Q: What does PBEsol ΔSCF on r2SCAN+rVV10 geometries give for a C atom (in C12H34N4Zr; bonded to 3 H and N; C-N 1.45 Å) of reacted Zr(NEtMe)4 (turned into C12H34N4Zr (with H2 from the slab, on O)) on α-cristobalite SiO2(101) slab with single (Q3) silanols at a coverage of 4.9 nm⁻² (coverage 0.61 per nm²) (remark: its lab check passed, but had no case like this; other products may be lower)?
A: The C 1s core-electron binding energy (CEBE) from the adsorbate-free substrate's vacuum level on a scale anchored to one measured line is 291.91 eV.

Q: What does PBEsol + Boltzmann transport with a constant mean free path give for K2SrIn7 [Cmcm, no. 63] (r2SCAN structure, axes a < b < c) (remark: the same calculation in r2SCAN missed its lab check)?
A: The apparent Hall density at T = 295 K based on the magnitude of the average RH is 1.46 ×10²² cm⁻³ and the Hall mobility per nm of mean free path at 295 K is 1.09 cm² V⁻¹ s⁻¹.